Simulation summary

Calculations on La5Bi4As (#139) with r2SCAN+rVV10 yield an electrons per atom (filled shells, La 5d) of 1.9, an electrons per atom (filled shells, La 4f) of 0.2, a band centre from the Fermi level (filled shells, La 4f) of -1.18 eV, an electrons per atom (filled shells, Bi 6s) of 1.6, a band centre from the Fermi level (filled shells, Bi 6s) of -10.18 eV and an electrons per atom (filled shells, Bi 6p) of 3.7.